Within r²SCAN, LiZrRhSn (space group F-43m) is found to have a lowest Γ-point phonon frequency excluding acoustic modes (imaginary reported as negative) of 167.7 cm^-1.
Al2Ga2N3As (space group P3m1) was studied in vdW-DF-cx, where its density of states within about 0.2 eV of the Fermi energy equals 0.109 states/eV per atom.
Ta9Cu (space group Cmmm) was studied in GAM, where its calculated band-gap energy equals 0.0 eV.
Within r²SCAN, HgMg2S2Te (space group P3m1) (+1% uniaxial deformation along [0001]) is found to have a lattice parameter a of 4.223 Å, a unit cell dimension c of 20.96 Å, a calculated density of 4.522 g/cm^3, a mean nearest-neighbour distance of 2.535 Å, a shortest Te nearest-neighbour distance of 2.712 Å and a longest center-to-vertex distance in the Te coordination polyhedron of 2.850 Å.
Within WC, BaCuCrAs2 (space group I-4m2) (FM configuration) is found to have a calculated band-gap energy of 0.0 eV.
Lu3FeO6 (space group Cmc2_1) was studied in r²SCAN, where its E_onset (α = 10 μm⁻¹) equals 3.379 eV, its reflectance (589 nm) equals 14.49 %, its optical constant n at 589 nm equals 2.229, its k at 589 nm equals 0.000, its optical constant n at 193 nm equals 2.332 and its k at 193 nm equals 0.657.
Within HSE, gamma-MnS (0.5 GPa) (remark: not the ground state) is found to have a magnetization M of 2.5 μ_B/atom.
BaPbO2 (space group P4/mmm) was studied in OFR2, where its E_f equals -1.9 eV per atom.
ZrTi2NiSi4 (space group Pm) (-2.4% biaxial strain in the (001) plane) was studied in DFT-LDA, where its volume equals 15 Å³ per atom.
Within GGA-PBEsol, Hg3Zn2S2Te3 (space group Imm2) is found to have an E_f of -0.3 eV per atom.
C2H6Zn (space group P2_1/c) was studied in r2SCAN+D3(BJ), where its calculated band-gap energy equals 4.7 eV.
Within PBEsol0, 4H-Ge (shear strain of +1.5% between the [0001] and [11-20] directions) is found to have a calculated band-gap energy of 1.0 eV.
Within GGA-PBEsol, Li2YbLuF8 (space group I-4) is found to have a lattice parameter a of 5.109 Å, a unit cell dimension c of 10.45 Å, a calculated density of 6.260 g/cm^3 and a mean nearest-neighbour distance of 1.938 Å.
Within HSE06+D3(BJ), CuGaAs2Se6 (space group P-31c) is found to have a calculated band-gap energy of 0.7 eV.
Pb6S5Se (space group C2/m) was studied in r²SCAN, where its E_f equals -0.7 eV per atom.
Nb2V2CN3 (space group Cmmm) was studied in MACE-MPA-0 (machine-learned potential) (remark: without LO-TO splitting), where its highest optical phonon frequency at Γ equals 650 cm^-1.